First-principles data

PBEsol ΔSCF on r2SCAN geometries gives a nearest-neighbor Al_{Zn}–H_{i} pair in sphalerite (ZnS) (charge 0, atom: S with 1 Al at 2.32 Å and 3 Zn at 2.34 to 2.37 Å, 2.3 Å from the defect) (remark: such values missed their lab check, which had only other elements) a change in sulfur 2p binding energy from its perfect-crystal value of 0.04 eV.
HSE06 ΔSCF on r2SCAN geometries predicts that S on N's site next to Si on Al's site in wurtzite AlN [P63mc] (charge 0, atom: S with 3 Al at 2.20 to 2.24 Å and 1 Si at 2.50 Å, part of the defect) (remark: such values missed their lab check, which had only other elements) has a ΔEB(S 2p) relative to S_N (q = +1) of -0.94 eV.